Q: What does r2SCAN+rVV10 give for Immm Na2PtO2(001) on Pnma YScO3(001), fit 2?
A: The work per unit area to separate the interface into two free surfaces is 1.19 J/m2, the shortest distance across the interface is 2.26 Å and the interfacial dipole is -1.98 eV.

Task: estimate the r2SCAN+rVV10 result for a Pm-3n Nb3Ge (100)/P4_12_12 TeO2 (100) stack (remark: this method failed a lab check: work of separation).
Answer: work per unit area to separate the interface into two free surfaces 4.51 J/m2